Simulation summary

Calculations on a Ba2Cu2HfS5(010) slab (C2/m) (5.8 Å thick film) with PET-MAD-S 1.6 (machine-learned potential) yield a surface energy σ of 0.80 J/m².

Calculations on the (010) surface of Sc2S2Te (Immm) (5.1 Å film) with r²SCAN+SOC (remark: doubtful: it includes the strain energy of another functional's geometry) yield a surface energy σ of 0.36 J/m².

With DFT-PBEsol, we obtain for the (110) surface of Zr3Ti2Zn (P4/mmm) (8.6 Å film) a surface energy σ of 1.67 J/m².

Calculations on the (001) surface of SrH4N2 (I41/amd) (10.9 Å film) with optPBE-vdW yield a surface energy σ of 0.46 J/m².

With MACE-MPA-0 (machine-learned potential), we obtain for a Mg3RhCu2In3(10-10) slab (P-62m) (19.7 Å thick film) a surface energy σ of 0.73 J/m².

Calculations on the (110) surface of Fe4CoSi (P4/mmm) (7.9 Å film) with hybrid DFT (HSE06) (remark: doubtful: it includes the strain energy of another functional's geometry) yield a surface energy σ of 1.85 J/m².

With AM05, we obtain for an Y2PdCuAl4(010) slab (Amm2) (6.4 Å thick film) (remark: doubtful: it includes the strain energy of another functional's geometry) a surface energy σ of 1.72 J/m².

Calculations on the (10-10) surface of Ti2Al (P-62m) (17.3 Å film) with DFT (LDA) (remark: doubtful: it includes the strain energy of another functional's geometry) yield a surface energy σ of 2.03 J/m².

With HISS, we obtain for a K4InBr5(001) slab (I4/m) (6.5 Å thick film) (remark: doubtful: it includes the strain energy of another functional's geometry) a surface energy σ of 0.10 J/m².

Calculations on an YRh2As2(100) slab (P4/nmm) (8.3 Å thick film) with r²SCAN+SOC (remark: doubtful: it includes the strain energy of another functional's geometry) yield a surface energy σ of 1.03 J/m².

Calculations on a MnPt2Zn8(001) slab (Immm) (10.5 Å thick film) with SevenNet-l3i5 (machine-learned potential) (remark: not the ground state) yield a surface energy σ of 1.35 J/m².

With r²SCAN-L, we obtain for a Na3BrI2(110) slab (I4/mmm) (12.6 Å thick film) (remark: doubtful: it includes the strain energy of another functional's geometry) a surface energy σ of 0.12 J/m².

With r²SCAN+SOC, we obtain for the (10-10) surface of MgY2Rh3 (P-3m1) (4.0 Å film) (remark: doubtful: it includes the strain energy of another functional's geometry) a surface energy σ of 1.57 J/m².

With hybrid DFT (HSE06), we obtain for a PdNiIn2(110) slab (Fm-3m) (9.0 Å thick film) (remark: doubtful: it includes the strain energy of another functional's geometry) a surface energy σ of 0.94 J/m².

With DFT-PBEsol, we obtain for an Y8Zn2In(010) slab (C2/m) (7.7 Å thick film) a surface energy σ of 1.04 J/m².

With AM05, we obtain for a W2B(101) slab (I4/mcm) (9.0 Å thick film) (remark: doubtful: it includes the strain energy of another functional's geometry) a surface energy σ of 3.87 J/m².